First-principles data

Crystal & Space group & Case & Method & Remark & Result \\
\hline
titanium aluminide & P4/mmm, no. 123 & Ar bound to the Ti vacancy, Ar with 4 Ti and 8 Al neighbors & DFT-r2SCAN & run without spin, though r2SCAN would give the crystal moments & d_min(Ar-Ti) 2.81 angstrom; d_min(Ar-Al) 2.97 angstrom; off-centre distance of argon from the closest ideal titanium site (vacated) 0.00 angstrom \\
gaseous InBr3(thf) & - & name: tribromo(tetrahydrofuran)indium & binary-encounter-Bethe (BEB) theory on G0W0 levels//ωB97X-D3(BJ) & not checked against measurements & ionization rate constant Kiz for Maxwellian electrons at Te = 2 eV 8.5e-16 m³/s; ionization rate constant Kiz for Maxwellian electrons at Te = 3 eV 6.9e-15 m³/s; ionization rate constant Kiz for Maxwellian electrons at Te = 5 eV 4.3e-14 m³/s; ionization rate constant Kiz for Maxwellian electrons at Te = 10 eV 2.1e-13 m³/s \\
amorphous indium zinc oxide with an atomic In:Zn ratio of 1:5 & - & Zn atom (bonded to 4 O; 3.70 Å from the defect) at an O vacancy holding one H (charge -1; as H on metal; the missing O was bonded to 2 In and 2 Zn; nearest metals Zn at 1.8 Å, Zn at 2.0 Å, In at 2.3 Å, In at 2.7 Å and Zn at 3.4 Å) & DFT-r2SCAN & not checked against measurements; a learned potential made the glass; it may ionize in a larger cell; metals trap two of the electrons, and in HSE06 such forms are almost never as stable as charge +1; without the cell's charged background, about 0.2 eV higher per unit of positive charge; with the core hole its sign may differ & initial-state zinc 1s core-electron binding energy minus its mean value in the film without defects -0.22 eV; initial-state ΔBE(Zn 1s) vs. the same atom without the defect -0.12 eV \\
gaseous Ni(CO)2(PH3) & - & name: dicarbonyl(phosphine)nickel & binary-encounter-Bethe (BEB) theory on Hartree-Fock orbitals with an ωB97M-V threshold & not checked against measurements; its ionization threshold is unsure & total cross section for ionization by electron impact at 8 eV 0.0275 Å²; total cross section for ionization by electron impact at 10 eV 0.257 Å²; total cross section for ionization by electron impact at 12 eV 0.623 Å²; total cross section for ionization by electron impact at 15 eV 1.32 Å² \\
germanium vacancy close to the interface between SiO₂ and Si₀.₅Ge₀.₅(001) strained to the Si lattice constant & - & interface 2, 9.1 Å on the Si₀.₅Ge₀.₅ side, 2 Ge + 2 Si coordination at the site, EF = EV of Si₀.₅Ge₀.₅, vs. Ge & DFT-r2SCAN & one site in one model; not checked against measurements & formation energy, charge state +1 3.72 eV; formation energy, charge state 0 3.28 eV; formation energy, charge state -3 4.33 eV; formation energy, charge state -4 5.38 eV \\
reactant complex of the gas-phase abstraction ScCp2Cl + GeH3 → ScCp2 + GeH3Cl & - & doublet state & ωB97M-V//ωB97X-D3(BJ) & not checked against measurements & enthalpy minus the summed enthalpies of the isolated reactants, all at 298 K -30.5 kJ/mol \\
boron nitride & F-43m, no. 216 & missing B atom adjacent to B-site Si (VB–SiB), charge 0, spin 1, about Cs symmetry, nucleus: N with 3 B at 1.52 to 1.53 Å, with the most spin & DFT-HSE06 & - & principal component of A(¹⁴N) with the smallest absolute value 7.98 MHz; ¹⁴N A-tensor eigenvalue of intermediate magnitude 8.36 MHz; A(¹⁴N) principal value (largest in magnitude) 62.5 MHz; core polarisation term of the ¹⁴N isotropic HFCC -18.0 MHz \\
β-silicon nitride & - & missing N atom adjacent to Si-site Ti (VN–TiSi), on N bonded to 3 Si at 1.73 Å on average, magnetization 0 μB per cell at charge -1 and 1 μB per cell at charge -2, not the lowest-energy form at charge -2 & HISS & such values missed their lab check & FWHM at 0 K of the luminescence from electron capture by a centre of charge -1 0.56 eV; 0 K emission peak width (FWHM) for capture of a VBM hole by the -2 charge state 0.55 eV \\
alpha-quartz silicon dioxide & P3₂21, no. 154 & interstitial K atom adjacent to Si-site Mg (Kᵢ–Mg(Si)), charge 0, spin 1/2, about C1 symmetry, nucleus: O with 1 Si at 1.63 Å and 1 Mg at 1.88 Å, with the most spin & DFT-HSE06 & HSE06, which gave the structure, may spread the hole too far & smallest-magnitude principal value of the ¹⁷O hyperfine tensor 43.8 MHz; ¹⁷O A-tensor eigenvalue of intermediate magnitude 45.0 MHz; ¹⁷O A-tensor eigenvalue of largest magnitude -238 MHz; core contribution to the ¹⁷O Fermi contact term 78.9 MHz \\
Ga₂O₃ in the amorphous state & - & O atom (neighbours Ga at 1.88 Å (which has 4 O), Ga at 1.93 Å (4 O), Ga at 1.94 Å (5 O); 2.36 Å from the defect) at an O vacancy (charge 0; the missing O was bonded to 3 Ga; nearest metals Ga at 1.5 Å, Ga at 1.6 Å, Ga at 2.1 Å, Ga at 3.2 Å and Ga at 3.4 Å) & LAK ΔSCF on r²SCAN geometries & not checked against measurements; a learned potential made the glass & ΔBE(O 1s) relative to the O mean in the defect-free film 0.17 eV \\
CH₃C(CH)O* → CH₂C(CH)O* + H* on η2-CuAl(001) (Al/Cu-terminated, axis convention b < c < a) & - & - & optB88-vdW//rev-vdW-DF2 & the same calculation in rev-vdW-DF2 missed its lab check & intrinsic activation energy of the surface step, from the adsorbed reactant 1.36 eV \\
silicon-rich amorphous SiN:H network in which H makes up 13% of the atoms (Si₅₂N₅₆H₁₆ cell) & - & reaction Si-H + H2 → Si-H + H2 of one molecule with one Si-H bond, one 1.46 Å bond chosen as representative, whose attacked Si has 1 H, 2 N and 1 Si neighbours and whose leaving H has 1 Si & r²SCAN on r²SCAN+rVV10 geometries & the same calculation in r2SCAN+rVV10 missed its lab check on reaction energies; the glass is a bond-switching model; an exchange, so it measures only a rearrangement of the glass & ΔEr (free gas + empty glass → reacted glass + free gaseous byproduct, < 0 if favorable) 0.00 eV \\